First-principles data

When orthorhombic PtIrGeSi [Pmc2₁] is calculated with hybrid DFT (HSE06) (remark: doubtful: it includes the strain energy of another functional's geometry), the E_form is -0.74 eV/atom.